First-principles data

4H-silicon carbide, Mg(C) center, 4H host, 1×10²⁰ cm⁻³ of uncharged defects, Mg shifted off the k-type C site, akin to an interstitial next to a vacancy by PBEsol (partly with r²SCAN force constants) + T-matrix and Boltzmann transport (remark: the same calculation in r2SCAN missed its lab check; from a small supercell, whose images affect the defect strongly) -> mean phonon scattering rate at 2 THz due solely to defect-induced IFC changes 0.91 ns⁻¹, mean phonon scattering rate at 3 THz due solely to defect-induced IFC changes 6.1 ns⁻¹, mean phonon scattering rate at 4 THz due solely to defect-induced IFC changes 36 ns⁻¹, mean phonon scattering rate at 6 THz due solely to defect-induced IFC changes 190 ns⁻¹, mean phonon scattering rate at 8 THz due solely to defect-induced IFC changes 200 ns⁻¹, mean phonon scattering rate at 12 THz due solely to defect-induced IFC changes 220 ns⁻¹